Simulation summary

Crystal	Case	Method	Remark	Result
α-Ga2O3 (R-3c) with Ta on 1.56% of the Ga sites (6.5×10²⁰ cm⁻³)	periodic array of neutral dopants, at the undoped r2SCAN lattice, site symmetry 1, no spin-orbit coupling	r²SCAN	the same calculation in HSE06 missed its lab check; another form is close in energy, and other methods may prefer it	Fermi level above the valence band edge 4.426 eV; optical effective mass of the electrons 0.382 m_e; unscreened plasma energy 1.53 eV
In2O3 (Ia-3) with Cl on 1.04% of the O sites (4.8×10²⁰ cm⁻³)	periodic array of neutral dopants, at the undoped r2SCAN lattice, no spin-orbit coupling	TASK on r²SCAN geometries	the same calculation in HSE06 missed its lab check	Fermi level above the valence band edge 3.409 eV; rise of the absorption edge 0.753 eV; optical effective mass of the electrons 0.346 m_e; unscreened plasma energy 1.38 eV
BP (F-43m) with S on 1.56% of the P sites (6.7×10²⁰ cm⁻³)	periodic array of neutral dopants, at the undoped r2SCAN lattice, no spin-orbit coupling	r²SCAN	the same calculation in HSE06 missed its lab check	Fermi level above the valence band edge 1.579 eV; optical effective mass of the electrons 0.387 m_e; unscreened plasma energy 1.55 eV
S-doped BAs (F-43m, 5.7×10²⁰ cm⁻³, 1.56% of As sites substituted)	periodic charge-neutral doping, pristine r2SCAN lattice constants, SOC not included	r²SCAN	the same calculation in HSE06 missed its lab check	Fermi level above the valence band edge 1.516 eV; optical effective mass of the electrons 0.349 m_e; unscreened plasma energy 1.50 eV
Cl-doped CdTe (F-43m, 4.5×10²⁰ cm⁻³, 3.12% of Te sites substituted)	non-SOC calculation, ordered array of charge-neutral dopants, undoped r2SCAN+rVV10 cell parameters	LAK on r²SCAN geometries	the same calculation in HSE06 missed its lab check; the Fermi level is uncertain; the sampled k-points may miss some valleys	Fermi level above the valence band edge 2.212 eV; rise of the absorption edge 0.914 eV
1.4×10²¹ cm⁻³ Si-doped GaAlAs₂ (P-4m2 host, Ga-site dopant fraction 12.5%)	ordered alloy, neutral dopants in a periodic supercell, undoped r2SCAN lattice parameters, without SOC	LAK on r²SCAN geometries	the same calculation in HSE06 missed its lab check; the sampled k-points may miss some valleys	Fermi level above the valence band edge 2.174 eV; rise of the absorption edge 0.241 eV; optical effective mass of the electrons 0.387 m_e; unscreened plasma energy 2.21 eV
cubic In₂O₃ (Ia-3) doped with 1.9×10²¹ cm⁻³ I (4.17% of the O sites)	periodic charge-neutral doping, pristine r2SCAN lattice constants, SOC not included	HSE06 on r²SCAN geometries	this method missed its lab check	Fermi level above the valence band edge 4.291 eV; rise of the absorption edge 1.730 eV; optical effective mass of the electrons 0.438 m_e; unscreened plasma energy 2.45 eV
anatase TiO2 (I41/amd) with Sb on 6.25% of the Ti sites (1.8×10²¹ cm⁻³)	periodic array of neutral dopants, at the undoped r2SCAN lattice, no spin-orbit coupling	LAK on r²SCAN geometries	the same calculation in HSE06 missed its lab check; the Fermi level is uncertain	Fermi level above the valence band edge 3.391 eV
Si₃Ge (P-4m2) doped with tellurium to 3.8×10²⁰ cm⁻³ (3.12% of the germanium sites)	ordered alloy, neutral dopants in a periodic supercell, undoped r2SCAN lattice parameters, without SOC	TASK on r²SCAN geometries	the same calculation in HSE06 missed its lab check; the sampled k-points may miss some valleys	Fermi level above the valence band edge 1.061 eV
MgZnO₂ in space group Pmc2₁ with 3.12% In substitution on the Zn sublattice, 6.6×10²⁰ cm⁻³	ordered alloy, neutral dopants in a periodic supercell, undoped r2SCAN lattice parameters, without SOC	LAK on r²SCAN geometries	the same calculation in HSE06 missed its lab check	Fermi level above the valence band edge 3.418 eV; rise of the absorption edge 0.570 eV; optical effective mass of the electrons 0.458 m_e; unscreened plasma energy 1.41 eV
InGaZnO4 (R3m) with W on 4% of the Ga sites (4.9×10²⁰ cm⁻³)	crystal with Ga and Zn in separate layers, periodic array of neutral dopants, at the undoped r2SCAN lattice, site symmetry 3m, no spin-orbit coupling	r²SCAN	the same calculation in HSE06 missed its lab check; another form is close in energy, and other methods may prefer it	Fermi level above the valence band edge 2.545 eV; rise of the absorption edge 0.801 eV; optical effective mass of the electrons 0.359 m_e; unscreened plasma energy 1.37 eV
cubic ZnS (F-43m) with Cl on 3.12% of the S sites (8.0×10²⁰ cm⁻³)	periodic array of neutral dopants, at the undoped r2SCAN lattice, no spin-orbit coupling	HSE06 on r²SCAN geometries	this method missed its lab check; the sampled k-points may miss some valleys	Fermi level above the valence band edge 4.289 eV; rise of the absorption edge 1.033 eV; optical effective mass of the electrons 0.431 m_e; unscreened plasma energy 1.60 eV
substitutionally H-doped MgZnO₂ (Pmc21, 3.12% of O sites, 1.3×10²¹ cm⁻³)	ordered alloy, periodic array of neutral dopants, site beside 2 Mg and 2 Zn, at the undoped r2SCAN lattice, site symmetry m, no spin-orbit coupling	LAK on r²SCAN geometries	the same calculation in HSE06 missed its lab check; another form is close in energy, and other methods may prefer it; the Fermi level is uncertain	Fermi level above the valence band edge 3.857 eV; rise of the absorption edge 1.014 eV
S-doped AlP (F-43m, 7.6×10²⁰ cm⁻³, 3.12% of P sites substituted)	periodic charge-neutral doping, pristine r2SCAN lattice constants, SOC not included	r²SCAN	the same calculation in HSE06 missed its lab check	Fermi level above the valence band edge 2.289 eV; optical effective mass of the electrons 0.424 m_e; unscreened plasma energy 1.57 eV
wurtzite CdS, space group P6₃mc (No. 186), doped with I at 1.39% of the S sites (2.8×10^20 cm^-3)	non-SOC calculation, ordered array of charge-neutral dopants, undoped r2SCAN+rVV10 cell parameters	TASK on r²SCAN geometries	the same calculation in HSE06 missed its lab check	Fermi level above the valence band edge 3.332 eV; rise of the absorption edge 0.639 eV; optical effective mass of the electrons 0.332 m_e; unscreened plasma energy 1.07 eV